Simulation summary

## a free-standing (111) film of 2 cation layers cut from polar orthorhombic (Pca21) Hf0.5Zr0.5O2, polar axis c, Hf and Zr in alternate planes, bare
r²SCAN+rVV10 results
remark: not checked against measurements
mean bond length of O bound to 2 cations (at the polarization's negative face): 1.99 Å
mean Bader charge of O bound to 2 cations (at the polarization's negative face): -1.25 e
mean bond length of O bound to 3 cations (at the polarization's negative face): 2.14 Å
mean Bader charge of O bound to 3 cations (at the polarization's negative face): -1.33 e
mean bond length of O bound to 4 cations (at the polarization's negative face): 2.19 Å
mean Bader charge of O bound to 4 cations (at the polarization's negative face): -1.32 e